Computed values

Within r2SCAN+rVV10, a shorted capacitor of polar (Pca21) HfO2 (001) between O-ended IrO2(100) electrodes (8 cation planes thick, rutile IrO2 strained to fit the film, abrupt single-domain model, polarization counted from cubic fluorite, polarized from bottom to top, with one O moved from the film's outermost layer into the electrode at the top interface, one per 79 Å², neutral cell, planes counted from the interface that the polarization points away from) (remark: not checked against measurements; the electrode is strained by up to 5.1%; the film became distorted at an interface) is found to have a polar cation–anion off-centring along the film normal in cation layer 2 of 0.12 Å, a polar cation–anion off-centring along the film normal in cation layer 3 of 0.20 Å, a polar cation–anion off-centring along the film normal in cation layer 4 of 0.20 Å, a polar cation–anion off-centring along the film normal in cation layer 5 of 0.20 Å, a polar cation–anion off-centring along the film normal in cation layer 6 of 0.20 Å and a polar cation–anion off-centring along the film normal in cation layer 7 of 0.18 Å.
Within r2SCAN+rVV10, a shorted capacitor of polar (Pca21) Hf0.5Zr0.5O2 (001) between W(110) electrodes (8 cation planes thick, ordered alloy, bcc W strained to fit the film, abrupt single-domain model, polarization counted from cubic fluorite, with Mg in place of all the outermost cations and 1 O removed for each outermost cation at its top interface, polarized toward the top interface, planes counted from the interface that the polarization points away from) (remark: not checked against measurements; the film became distorted at an interface) is found to have a polar cation–anion off-centring along the film normal in cation layer 2 of 0.30 Å, a polar cation–anion off-centring along the film normal in cation layer 3 of 0.32 Å, a polar cation–anion off-centring along the film normal in cation layer 4 of 0.32 Å, a polar cation–anion off-centring along the film normal in cation layer 5 of 0.32 Å, a polar cation–anion off-centring along the film normal in cation layer 6 of 0.31 Å and a polar cation–anion off-centring along the film normal in cation layer 7 of 0.30 Å.
the Pt(111)/w-AlN(0001)/Pt(111) capacitor in short circuit (8 cation planes thick, fcc Pt strained to fit the film, abrupt single-domain model, with 1 N removed and 1 O added for each outermost cation at its top interface, polarized away from the top interface, planes counted from the interface that the polarization points away from) was studied in r2SCAN+rVV10 (remark: not checked against measurements; an electrode reconstructed), where its polar cation–anion off-centring along the film normal in cation layer 2 equals 0.60 Å, its polar cation–anion off-centring along the film normal in cation layer 3 equals 0.60 Å, its polar cation–anion off-centring along the film normal in cation layer 4 equals 0.60 Å, its polar cation–anion off-centring along the film normal in cation layer 5 equals 0.60 Å, its polar cation–anion off-centring along the film normal in cation layer 6 equals 0.60 Å and its polar cation–anion off-centring along the film normal in cation layer 7 equals 0.60 Å.
Within r2SCAN+rVV10, an orthorhombic (Pca2_1) ZrO2(111) ferroelectric capacitor with Ru(0001) electrodes at zero bias (6 cation planes thick, hcp Ru strained to fit the film, abrupt single-domain model, polarization counted from cubic fluorite, with 1/2 O removed for each outermost cation at its top interface, polarized away from the top interface, planes counted from the interface that the polarization points away from) (remark: not checked against measurements) is found to have a polar cation–anion off-centring along the film normal in cation layer 2 of 0.19 Å, a polar cation–anion off-centring along the film normal in cation layer 3 of 0.20 Å, a polar cation–anion off-centring along the film normal in cation layer 4 of 0.20 Å, a polar cation–anion off-centring along the film normal in cation layer 5 of 0.19 Å and a polar cation–anion off-centring along the film normal in cation layer 6 of 0.25 Å.
an orthorhombic (Pca2_1) ZrO2(001) ferroelectric capacitor with W(110) electrodes at zero bias (8 cation planes thick, bcc W strained to fit the film, abrupt single-domain model, polarization counted from cubic fluorite, with 1 O added for each outermost cation at its top interface, polarized toward the top interface, planes counted from the interface that the polarization points away from) was studied in r2SCAN+rVV10 (remark: not checked against measurements), where its polar cation–anion off-centring along the film normal in cation layer 2 equals 0.25 Å, its polar cation–anion off-centring along the film normal in cation layer 3 equals 0.27 Å, its polar cation–anion off-centring along the film normal in cation layer 4 equals 0.27 Å, its polar cation–anion off-centring along the film normal in cation layer 5 equals 0.27 Å, its polar cation–anion off-centring along the film normal in cation layer 6 equals 0.27 Å and its polar cation–anion off-centring along the film normal in cation layer 7 equals 0.26 Å.